Calculated properties

Compound; Symmetry; Functional; Remark; Maximum local moment m_max [μB]; Saturation magnetization [T]
Ir2Ba3O9; R3m, No. 160; r2SCAN; the magnetic order is undecided; 0.98; 0.00